DFT results

According to SCAN, Cs3RbPd2H4 in Amm2 (remark: doubtful: it includes the strain energy of another functional's geometry) has a mixing energy relative to Cs2PdH2 and Rb2PdH2 in the I4/mmm structure of 4.923 meV atom⁻¹.